In₃Ga₃As₅Sb [No. 156], neutral vacancy on the Ga sublattice (VGa) (site 1 of 3), 36-site supercell, all Δμ = 0 relative to the elemental phases / DFT-LDA (remark: doubtful: it includes the strain energy of another functional's geometry) / formation energy E_f: 3.3 eV
tetragonal YBa₂Cu₃O₆ [No. 123] / DFT (PBE) / calculated VBM–CBM gap: 0.0 eV; vs expt.: optical gap 1.7 eV (tetragonal, charge-transfer gap of semiconducting phase)
ordered Sn₀.₅Si₀.₅O₂ [No. 4] / SevenNet-l3i5 (machine-learned potential) / bulk modulus B: 7 GPa
Ir₃Te₄Se₄ [No. 2], neutral interstitial Se (Seᵢ), calculated in a cell of 33 atoms / DFT (PBEsol) / DOS within ~0.4 eV of EF: 0.445 states/eV per atom